First-principles data

Formula; Space group; System; Functional; Remark; Result
Cl4 La1 Rb1; R-3m; -; PBE+D3(BJ); -; calculated band gap 4.1 eV
L10 NiCu; P4/mmm; (110) surface, 14.2 Å film; PBE; doubtful; density of states within about 0.2 eV of the Fermi level 1.333 states/eV per atom
As1 Cl3 Sr3; Pm-3m; neutral hydrogen in an interstitial position, 28-atom supercell, elemental reference states; PBE+D3; doubtful: it includes the strain energy of another functional's geometry; defect formation energy 1.3 eV
L12 AuTi3; -; (1 1 1) facet, 13.9 Å thick film; r²SCAN; -; surface energy 2.0 J/m2
Bi1 S3 Sb1; Cm; -; PBE+D3(BJ); -; mean spacing of the layers 8.841 Å
In5GaSe4S2; Cm; sheet, 1 layer; SevenNet-l3i5+D3(BJ) (machine-learned potential); -; cleavage energy 0.3 J/m2
Ti3SnSe8; -; neutral Se vacancy (next to 3 Ti) in a sheet, 36-atom cell; PBEsol; doubtful; work function 5.2 eV
Al3 As6 Ga2 In1; Cm; -; PBEsol; -; "lattice constant a 7.040 Å; lattice constant b 12.19 Å; lattice constant c 7.048 Å; density 4.572 g/cm³; mean distance to the nearest neighbour 2.469 Å; β of the conventional cell 109.5 °"